Within r2SCAN, the In-N pair (In_Si–N_Si) in Si (charge 0, C3v symmetry) is found to have a N–Si separation averaged over 3 neighbours of the defect's nitrogen atom (64-site supercell, single-k-point sampling) of 1.923 Å and a total spin moment m_spin of 0 μB.
Within PBEsol at r²SCAN's lattice, N on C's site next to a vacancy of C in 4H-SiC (space group P63mc) (4H polytype, charge -1, Cs symmetry) is found to have a mean separation of the defect's nitrogen atom from 3 neighbouring silicon atoms of 1.805 Å.